Calculated properties

With r²SCAN, we obtain for Sr2EuMgSi2O8 (space group P-3) (remark: the magnetic order is undecided) a max. atomic moment of 6.86 Bohr magnetons, a saturation magnetization of 0.46 T and a ferromagnetic stabilization energy relative to the lowest competing magnetic order of 0.0 meV per magnetic atom. With r²SCAN, we obtain for Ca6HfS8 (space group Fm-3m) a band strength A of the most intense infrared absorption of 3205 km/mol per formula unit, a ΣI_IR/V (all modes) of 18.73 km/mol per Å³, a fraction of the total IR intensity in the strongest line of 47 % and a highest zone-centre vibrational wavenumber excluding the longitudinal-optical (LO) shift of 309 1/cm. With r²SCAN, we obtain for TaV4C5 (space group I4/m) a formation enthalpy of -0.53 eV/atom. Calculations on YRh(BO3)2 (space group R-3) (temperature: 300) with r²SCAN yield a c-axis κ_lat at 300 K from first-principles Boltzmann transport (r²SCAN) of 12.32 W/(m·K) and a r2SCAN lattice thermal conductivity to linear CTE ratio κL/α at 300 K of 4.26 MW/m.